DFT results

alpha-Al2O3 (R-3c), pair made of carbon substituting for aluminum and an oxygen vacancy defect, net magnetization 1 μB (q = 0), 2 μB (q = -1) by HSE06 (remark: it has rearranged away from the named sites; one charge is never the lowest (negative U); the same atoms are lower as another defect; the carrier changes its orbital on the way; one vibration describes it poorly; such barriers missed their lab check, and real ones can be far lower) → Marcus capture barrier (electron capture at charge 0) 0.05 eV
bixbyite In2O3 (Ia-3), bromine substituting for oxygen, net magnetization 1 μB (q = +2), 0 μB (q = +1) by HSE06 (remark: the host also self-traps holes; from an extrapolated curve; such barriers missed their lab check, and real ones can be far lower) → Marcus capture barrier (hole capture at charge +1) 0.12 eV
m-ZrO2, technetium substituting for zirconium, μ_tot(q = -3) = 2 μB, μ_tot(q = -4) = 1 μB, q = -4 in a metastable atomic configuration by r2SCAN (remark: one charge is never the lowest (negative U); the spin is unsure; one charge would lose its carrier to a band; from an extrapolated curve; such barriers missed their lab check, and real ones can be far lower) → Marcus capture barrier (electron capture at charge -3) 0.47 eV
ordered Hf0.5Zr0.5O2 (Pc), carbon substituting for oxygen, on the O sublattice with 2 Hf and 2 Zr neighbours, average bond length 2.19 Å, total magnetization 1 μB for q = -1 and 0 μB for q = -2 by DD-r²SCAN (remark: one charge is never the lowest (negative U); the host also self-traps holes; such barriers missed their lab check, and real ones can be far lower) → Marcus capture barrier (hole capture at charge -2) 1.28 eV
cubic C (Fd-3m), substitutional selenium dopant, net magnetization 1 μB (q = +1), 0 μB (q = 0) by r2SCAN (remark: such barriers missed their lab check, and real ones can be far lower) → Marcus capture barrier (electron capture at charge +1) 0.38 eV
tetragonal SrTiO3, palladium substituting for titanium, net magnetization 0 μB (q = 0), 1 μB (q = -1) by DD-r²SCAN (remark: depends on the cell's size; may include a distortion of the host itself; such barriers missed their lab check, and real ones can be far lower) → Marcus capture barrier (electron capture at charge 0) 0.00 eV, classical capture barrier from the configuration-coordinate curves (hole capture at charge -1) 0.37 eV, Marcus capture barrier (hole capture at charge -1) 0.29 eV
beta-Si3N4 (P63/m), pair made of carbon substituting for silicon and carbon substituting for silicon, μ_tot(q = 0) = 0 μB, μ_tot(q = -1) = 1 μB, q = -1 in a metastable atomic configuration by DD-r²SCAN (remark: one charge is never the lowest (negative U); the pair isn't bound at some charges; other motions may carry the capture; such barriers missed their lab check, and real ones can be far lower) → Marcus capture barrier (electron capture at charge 0) 0.68 eV
diamond cubic Si (Fd-3m), Ge on Si's site next to S on Si's site, net spin 1 μB at charge +1 and 0 μB at charge 0 by DD-r²SCAN (remark: other motions may carry the capture; such barriers missed their lab check, and real ones can be far lower) → Marcus capture barrier (electron capture at charge +1) 0.17 eV
beta-Ga2O3 (C2/m), pair made of calcium substituting for gallium and a gallium vacancy defect, 4-fold O-coordinated Ga site (mean distance 1.84 Å) and 6-fold O-coordinated Ga site (mean distance 2.00 Å), total magnetic moment 2 μB for q = 0 and 1 μB for q = -1 by DD-r²SCAN (remark: the same atoms are lower as another defect; such barriers missed their lab check, and real ones can be far lower) → Marcus capture barrier (electron capture at charge 0) 0.51 eV
zinc-blende ZnS (F-43m), sulfur vacancy defect, net magnetization 0 μB (q = +2), 1 μB (q = +1) by DD-r²SCAN (remark: one charge is never the lowest (negative U); such barriers missed their lab check, and real ones can be far lower) → Marcus capture barrier (electron capture at charge +2) 0.09 eV, classical capture barrier from the configuration-coordinate curves (hole capture at charge +1) 0.33 eV, Marcus capture barrier (hole capture at charge +1) 0.40 eV
3C-SiC, manganese substituting for silicon, net magnetization 3 μB (q = 0), 4 μB (q = -1) by HISS (remark: the carrier changes its orbital on the way; such barriers missed their lab check, and real ones can be far lower) → Marcus capture barrier (electron capture at charge 0) 0.34 eV, Marcus capture barrier (hole capture at charge -1) 1.43 eV
zinc-blende Si0.5Ge0.5, silver substituting for silicon, chemically ordered alloy, total spin moment of 2 μ_B in the +1 charge state and 1 μ_B in the 0 charge state by DD-r²SCAN (remark: the spin is unsure; such barriers missed their lab check, and real ones can be far lower) → Marcus capture barrier (hole capture at charge 0) 0.10 eV
monoclinic HfO2 (P21/c), W on Hf's site next to a vacancy of Hf, net spin 1 μB at charge +1 and 0 μB at charge 0, in a metastable form at charge 0 by HSE06 (remark: one charge is never the lowest (negative U); such barriers missed their lab check, and real ones can be far lower) → Marcus capture barrier (electron capture at charge +1) 0.89 eV
diamond-cubic Ge (Fd-3m), pair made of a substitutional boron dopant and a substitutional nitrogen dopant, net magnetization 0 μB (q = 0), 1 μB (q = -1) by HISS (remark: the pair isn't bound at some charges; such barriers missed their lab check, and real ones can be far lower) → Marcus capture barrier (electron capture at charge 0) 0.10 eV, Marcus capture barrier (hole capture at charge -1) 1.24 eV
bromellite (BeO), fluorine substituting for oxygen, net magnetization 0 μB (q = -1), 1 μB (q = -2) by HSE06 (remark: one charge is never the lowest (negative U); from an extrapolated curve; such barriers missed their lab check, and real ones can be far lower) → Marcus capture barrier (electron capture at charge -1) 0.37 eV
wurtzite GaN (P63mc), F on N's site next to S on N's site, net spin 1 μB at charge +2 and 0 μB at charge +1 by HISS (remark: one charge is never the lowest (negative U); the pair isn't bound at some charges; such barriers missed their lab check, and real ones can be far lower) → Marcus capture barrier (electron capture at charge +2) 0.16 eV, classical capture barrier from the configuration-coordinate curves (hole capture at charge +1) 0.21 eV, Marcus capture barrier (hole capture at charge +1) 0.12 eV